Computed values

* orthorhombic Zn5Hg2SeTe6 [Imm2, No. 44]: Stillinger-Weber (force field) (remark: without LO-TO splitting) ω_max(Γ) 300 1/cm
* tetragonal CoNi3Al4 [P4/mmm, No. 123], (001) plane strained biaxially by +1.5%: PBEsol lattice strain Δd/d_0 of the (001) planes -1.852 %
* monoclinic AgCuAl2 [P2/m, No. 10], +2.4% biaxial (001) strain at constant perpendicular cell length: rev-vdW-DF2 N(E_F) 0.324 states/eV per atom, avg. Fermi velocity v_F 9.302 10⁵ m/s, strain energy E_s 11.05 meV atom⁻¹, half-trace of the in-plane stress tensor (compression negative) 4.535 GPa
* cubic Cu3Sn [Fm-3m, No. 225], cell parameters taken from Ge3Sn: PW91 electronic density of states near the Fermi level (within about 0.2 eV) 0.339 states/eV per atom, avg. Fermi velocity v_F 8.363 10⁵ m/s